Computed values

LuAuTe₂ [#164] by hybrid DFT (HSE06) -> calculated bandgap energy 0.49 eV
Sr₄SnI₄ [#12] by DFT (r2SCAN) -> density ρ 4.11 g/cm³, E_compound − E_competing phases -13 meV per atom, cohesive energy per atom 3.29 eV/atom
LiFeScS₃ [#36] by a test of r2SCAN+rVV10's magnetic order (no splitting calculated) -> mean AM spin splitting at the HSE06 level 0.000 eV
MgNiO₂ [#141] by r2SCAN+U -> magnetic moment 0.00 μ_B/atom
PbS [#146] by r2SCAN+rVV10 -> formation enthalpy -0.50 eV/atom; vs measured: PbS (B1, Fm-3m): formation enthalpy = -98.6 kJ/mol (298.15 K)
LiAuSe₂ [#12] by DFT (r2SCAN) -> magnetic moment 0.00 μ_B/atom
LuAl₂F₉ [#164] by DFT (r2SCAN) -> magnetic moment 0.00 μ_B/atom
Ba₂GdPaO₆ [#225] by DFT (r2SCAN) (remark: the magnetic order is undecided) -> magnetic moment 0.70 μ_B/atom
MoOsSi [#62] by DFT (r2SCAN) -> site magnetic moment (max.) 0.73 μ_B, volume magnetization μ0M 0.00 T, modulus of the electron spin polarization P(EF) 0.0 %, lowest energy among non-FM spin configurations, referenced to FM -20 meV per magnetic atom
Na₂Pt₃Tl₂ [#191] by DFT (r2SCAN) -> magnetic moment 0.00 μ_B/atom
MgSn₇ [#139] by DFT-PBE -> magnetic moment 0.00 μ_B/atom
RbBeP [#63] by r2SCAN+rVV10 -> formation enthalpy -0.35 eV/atom
Ra₂YNbO₆ [#225] by r2SCANh -> V/N 15.5 Å³/atom
cubic CsLiMoO₄ by r2SCANh -> formation enthalpy -2.30 eV/atom
Cs2NbSeCl5 [I4mm] by hybrid DFT (HSE06) -> V/N 33.6 Å³/atom
KNiRuO₄ [#6] by r2SCAN+U -> density ρ 4.48 g/cm³